* reduced-density amorphous InGaZnO4 (ρ = 5.53 g cm⁻³), O atom (bonded to 1 In, 1 Ga and 2 Zn; 3.82 Å from the defect) at interstitial H (charge -1; as H on metal; nearest metals In at 1.8 Å, In at 2.0 Å, In at 3.3 Å, Zn at 3.4 Å and Ga at 3.4 Å): r2SCAN (remark: not checked against measurements; a learned potential made the glass; usually not the lowest form at this charge; without the cell's charged background, about 0.2 eV higher per unit of positive charge; with the core hole its sign may differ) initial-state oxygen 1s core-electron binding energy minus its mean value in the film without defects 0.48 eV, defect-induced initial-state shift in the O 1s binding energy of the same atom -0.15 eV